Simulation summary

Task: estimate the DFT-HSE06 result for proustite Ag3AsS3.
Answer: magnetic moment 0.00 μB per atom

Task: estimate the r2SCAN+rVV10 result for NaAl(SO4)2 (C2/m, No. 12).
Answer: magnetic moment 0.00 μB per atom